NbAs (103) on BaAgP (11-20)
functional: r2SCAN+rVV10
remark: this method failed a lab check: work of separation
work of separation per unit area: 1.32 J/m2

Ta2GaC (0001) on CdTe (110)
functional: r2SCAN+rVV10
remark: this method failed a lab check: work of separation
work of separation per unit area: 2.09 J/m2